DFT results

Ca2 O5 Pd2 (No. 26), NM calculation
functional: r2SCAN
computed lowest direct bandgap: 0.27 eV

B2 Hf5 (No. 12)
functional: r2SCAN
magnetic moment: 0.0 μB/atom

In3 O6 Sn1 (No. 148)
functional: r2SCAN
E_form: -1.7 eV/atom

B1 Ni1 Ta1 (No. 189), (21-31) surface plane, NM calculation
functional: r2SCAN
surface formation energy: 3.2 J/m^2

Al3 Mo1 O6 (No. 33)
functional: r2SCAN+U
maximum on-site magnetic moment: 1.75 μ_B
saturation magnetic polarisation J_s: 0.00 T
ferromagnetic stabilization energy relative to the lowest competing magnetic order: -6 meV per magnetic atom

MgMnPd2 (Pmma)
functional: r2SCAN
ferromagnetic stabilization energy relative to the lowest competing magnetic order: -23 meV per magnetic atom

Ge1 Mg1 N5 Sc3 (No. 156)
functional: r2SCAN
E_form: -1.5 eV/atom

Ga1 Nb1 O2 (No. 2)
functional: r2SCAN
mass density: 5.55 g/cm3
decomposition energy ΔE_d (compound minus competing phases): 52 meV atom⁻¹
cohesive energy per atom: 5.78 eV/atom
total density of states (TDOS) at E_F: 0.12 per eV per atom

MgHfPt2Sb2 (R3m)
functional: r2SCAN+rVV10
bulk modulus B_0: 126 GPa

Al1 Fe1 O3 (No. 13)
functional: r2SCAN+U
mass density: 4.66 g/cm3

CoAgAs (P21/c)
functional: r2SCAN+rVV10
maximum on-site magnetic moment: 0.36 μ_B
saturation magnetic polarisation J_s: 0.05 T
absolute value of the spin polarization at E_F: 30 %

Bi2ZrSnS6 (Cmc21)
functional: r2SCAN+rVV10
E_form: -0.8 eV/atom

Mn1 Te1 (No. 216), (110) surface plane
functional: r2SCAN+rVV10
surface formation energy: 0.5 J/m^2

As3 O12 Rb3 Y2 (No. 15)
functional: an optimally tuned hybrid (PBE-based, with a spin-orbit correction)
computed lowest direct band gap minus fundamental band gap from the optimally tuned hybrid: 0.05 eV

Ge2 In2 S3 (No. 156)
functional: r2SCAN+rVV10
computed lowest direct bandgap: 0.55 eV

Fe7 Sc4 Si1 (No. 164), double counting: fixed, bands: pbesol, kelvin: 600
functional: PBEsol+DMFT at 600 K with a fixed double counting, paramagnetic
E_g (DMFT, paramagnetic): 0.0 eV
correlation-induced mass enhancement calculated with DMFT: 2.29
γ_DMFT per f.u.: 113.4 mJ/(mol K²)
maximum persistent local magnetic moment along one axis in the paramagnetic state (DMFT): 1.01 μ_B
largest unscreened (instantaneous) local moment along one axis within DMFT: 2.04 μ_B

Ag2 Tc1 Zn1 (No. 164)
functional: r2SCAN
mass density: 10.08 g/cm3
decomposition energy ΔE_d (compound minus competing phases): 46 meV atom⁻¹
cohesive energy per atom: 3.38 eV/atom
total density of states (TDOS) at E_F: 0.33 per eV per atom

S1 Sb2 Te2 (No. 166)
functional: r2SCAN+rVV10
mass density: 5.88 g/cm3
decomposition energy ΔE_d (compound minus competing phases): 2 meV atom⁻¹
cohesive energy per atom: 2.92 eV/atom

C1 Mo2 Nb3 (No. 63)
functional: r2SCAN
volume: 15 Å³/atom

Nb3 Te4 V2 (No. 8)
functional: r2SCAN
mass density: 7.16 g/cm3
decomposition energy ΔE_d (compound minus competing phases): 62 meV atom⁻¹
cohesive energy per atom: 4.65 eV/atom
total density of states (TDOS) at E_F: 0.46 per eV per atom

W2AlB2 (Cmmm)
functional: PBEsol
G: 145.7 GPa
E-modulus: 371 GPa

Au1 Ga2 In1 O6 (No. 65)
functional: PET-MAD, harmonic, on a structure that the potential relaxed and DFT didn't
lowest Γ-point optical phonon frequency from a machine-learned potential (negative if imaginary): 67 cm-1
MLIP highest zone-center phonon frequency without the non-analytical correction: 741 cm-1
lowest phonon frequency at cell-doubling wavevectors from a machine-learning potential (negative if imaginary): 30 cm-1
MLIP minimum phonon frequency ω_min (negative if imaginary, otherwise 0): 0 cm-1
upper limit of the phonon spectrum predicted by an ML potential: 780 cm-1
MLIP-predicted mean phonon wavenumber: 351 cm-1

Li1 Lu1 O6 Sc1 Ta1 (No. 7)
functional: r2SCAN
volume: 12 Å³/atom

Bi1 Mn2 Sb1 (No. 187)
functional: r2SCAN
mass density: 7.95 g/cm3
decomposition energy ΔE_d (compound minus competing phases): 3 meV atom⁻¹
cohesive energy per atom: 2.96 eV/atom
total density of states (TDOS) at E_F: 0.39 per eV per atom